First-principles data

optB88-vdW run on NaBaSeF (space group P4/nmm) finished: hole mass (harmonic mean over directions) = 0.954 m_e
LDA run on ordered Hf₀.₇₅Zr₀.₂₅O₂ (space group P-4m2), (100) biaxial strain, ε = -0.75% finished: volume = 10.5 Å³ per atom
r²SCAN run on Sr₂PdH₄ (space group I4/mmm) finished: calculated band gap = 1.10 eV
HSE06 run on HfPdIn (space group P63/mmc) (remark: doubtful: it includes the strain energy of another functional's geometry) finished: energy of formation = -0.61 eV per atom
LDA (VWN) run on Ag₃O (space group P-31m) finished: density of states within about 0.2 eV of the Fermi level = 0.185 states/eV per atom
TM run on In2Y6Ga3Si (space group I4mm) finished: energy of formation = -0.61 eV per atom
PET-OMAD-S (machine-learned potential) run on MgZrRu₄ (space group F-43m), (001) biaxial strain, ε = +1% (remark: without LO-TO splitting) finished: top optical phonon = 303 cm⁻¹
LDA run on Sr₄SbPBr₂ (space group I-4m2) (remark: doubtful) finished: mean electronic relative permittivity = 7.236, long-wavelength refractive index (mean over directions) = 2.690
r²SCAN run on In₃Ga₃Sb₂P₄ (space group Cm), (001) biaxial strain, ε = +0.8% finished: lowest optical phonon at the zone centre (negative if imaginary) = 36.53 cm⁻¹
r²SCAN run on CsRbLi₂Zn₂S₄ (space group C2) finished: hole mass (harmonic mean over directions) = 0.734 m_e, highest zone-centre vibration of the computed cell = 351.6 cm⁻¹, energy of mixing from RbLiZnS2 and CsLiZnS2 in the C2/c structure = 3.749 meV/atom
MACE-MPA-0 (machine-learned potential) run on SrIrRh (space group Imma) finished: volume = 19.5 Å³ per atom
PBEsol+DMFT run on SnFe3Ge2 (space group P6/mmm) finished: calculated band gap = 0.00 eV